| Formula | Case | Theory | Remark | Result |
|---|---|---|---|---|
| the aqueous cleavage of the Si-B bond of SiF3-BH3⁻ (a cluster model of boron-doped silicon) by water | 3 further explicit waters, in pure water, associative path | r2SCAN-D4/SMD//B3LYP-D4 | this method missed its lab check | Gibbs energy barrier at 25 °C (largest rise from the reactants or any minimum reached first) 122.7 kJ/mol; log10 of the Eyring rate per bond in s⁻¹ (25 °C, in pure water) -8.7 |
| aqueous cleavage of the Ge-O bond of GeH2(GeH3)-OH (a cluster model of germanium) by OH⁻ | 3 additional explicit water molecules, 1 M etchant, associative mechanism | ωB97M-V/C-PCM//B3LYP-D4 | this method missed its lab check | Gibbs energy barrier at 25 °C (largest rise from the reactants or any minimum reached first) 35.6 kJ/mol; log10 of the Eyring rate per bond in s⁻¹ (25 °C, 1 mol/L of etchant) 6.6 |
| aqueous oxidation of the Si-H bond of Si(OSiH3)(SiH3)2-H (a cluster model of silicon's native oxide) by peracetic acid with HF | stepwise oxidation by 1 molar preassociated etchant with 3 added explicit waters | ωB97M-V/C-PCM//B3LYP-D4 | this method missed its lab check | Gibbs energy barrier at 25 °C (largest rise from the reactants or any minimum reached first) 120.3 kJ/mol; log10 of the Eyring rate per bond in s⁻¹ (25 °C, 1 mol/L of preassociated etchant) -8.3 |
| aqueous-phase oxidation of In(OH)$_{2}$(H$_{2}$O)-PH$_{2}$ (a model cluster for InP) with H$_{2}$O$_{2}$ at the In-P bond | stepwise oxidation mechanism, 6 additional explicit waters, etchant concentration 1 mol/L | r2SCAN-D4/SMD//B3LYP-D4 | this method missed its lab check; the metal has fewer neighbors than in many solids, so may react far more easily than its film; the metal may hold too few waters; ωB97M-V's barriers on metals are below measured ones | Gibbs energy barrier at 25 °C (largest rise from the reactants or any minimum reached first) 61.2 kJ/mol; log10 of the Eyring rate per bond in s⁻¹ (25 °C, 1 mol/L of etchant) 2.1 |
| SiGe cluster model Si(GeH$_{3}$)$_{3}$-H undergoing Si-H oxidation by H$_{2}$SO$_{5}$ in water | microsolvated by 3 additional waters, 1 M etchant with its components preassociated, oxidation in a single step | r2SCAN-D4/SMD//B3LYP-D4 | this method missed its lab check; B3LYP-D4 and ωB97M-V disagree, so the saddle may be misplaced | Gibbs energy barrier at 25 °C (largest rise from the reactants or any minimum reached first) 72.8 kJ/mol; log10 of the Eyring rate per bond in s⁻¹ (25 °C, 1 mol/L of preassociated etchant) 0.0 |
| neutral Si–N hydrolysis of SiF$_{3}$-N(SiH$_{3}$)$_{2}$ (Si3N4 cluster model) in water | associative mechanism, in pure water, 4 extra water molecules treated explicitly | ωB97M-V/SMD//B3LYP-D4 | this method missed its lab check; ωB97M-V's Si-N barriers are far below those from measured etch rates | Gibbs energy barrier at 25 °C (largest rise from the reactants or any minimum reached first) 31.8 kJ/mol; log10 of the Eyring rate per bond in s⁻¹ (25 °C, in pure water) 7.2 |
| Si–Ge bond-breaking reaction in the etching of SiGe by aqueous HF$_{2}$⁻ with NH$_{4}$⁺, modeled by the Si(GeH$_{3}$)$_{3}$-GeH$_{3}$ cluster | microsolvated by 3 additional H2O, c(preassociated etchant) = 1 mol/L, direct path without an adduct | ωB97M-V/SMD//B3LYP-D4 | this method missed its lab check; ωB97M-V's barriers for Ge and SiGe are far above those from measured etch rates | Gibbs energy barrier at 25 °C (largest rise from the reactants or any minimum reached first) 108.9 kJ/mol; log10 of the Eyring rate per bond in s⁻¹ (25 °C, 1 mol/L of preassociated etchant) -6.3 |
| the aqueous cleavage of the Ge-Si bond of Ge(OH)F2-SiH3 (a cluster model of SiGe) by F⁻ | 3 further explicit waters, etchant at 1 mol/L, associative path | PBE0-D3(BJ)/SMD//B3LYP-D4 | this method missed its lab check; ωB97M-V's barriers for Ge and SiGe are far above those from measured etch rates | Gibbs energy barrier at 25 °C (largest rise from the reactants or any minimum reached first) 150.1 kJ/mol; log10 of the Eyring rate per bond in s⁻¹ (25 °C, 1 mol/L of etchant) -13.5 |